First-principles data

| compound | symmetry | method | formation energy [eV/atom] | measured |
|---|---|---|---|---|
| SnMgS3 | R-3, No. 148 | r2SCAN+rVV10 | -0.95 | - |
| ScKH2O | P4/mmm, No. 123 | DFT (r2SCAN) | -1.43 | - |
| Sn2Cs12Sb6O | P-3m1, No. 164 | r2SCAN+rVV10 | -0.72 | - |
| ZrSeS2 | P21/m | r2SCAN+rVV10 | -1.39 | - |
| PbIrNaH6 | F-43m, No. 216 | DFT (r2SCAN) | -0.22 | - |
| SrI2 | Pnma | r2SCAN+rVV10 | -1.92 | SrI2 (Pbca): formation enthalpy = -136.1 kcal/mol (298 K) |
| CdYb | Pm-3m, No. 221 | BEEF-vdW | -0.34 | - |
| BeLaSi | P63/mmc, No. 194 | DFT (r2SCAN) | -0.61 | - |
| Cd4Pt4Ca | I4/mmm, No. 139 | DFT (PBE) | -0.29 | - |
| SnS | R3m, No. 160 | r2SCAN+rVV10 | -0.43 | SnS (Pnma): formation enthalpy = -100 kJ/mol, or -0.5182 eV/atom (298 K) |
| Sn2MgCaO6 | R-3, No. 148 | DFT (r2SCAN) | -2.39 | - |
| ZrRuTe | F-43m | DFT (r2SCAN) | -0.83 | - |
| Ta3Sn2KO10 | P4/mmm, No. 123 | DFT (r2SCAN) | -2.49 | - |
| SeO2 | Pbca | r2SCAN+rVV10 | -0.70 | SeO2 (P42/mbc): formation enthalpy = -225 kJ/mol (298 K) |
| CsClO2 | Cmcm | r2SCAN+rVV10 | -0.85 | - |
| ScTl3Cl6 | Fm-3m, No. 225 | DFT (r2SCAN) | -1.64 | - |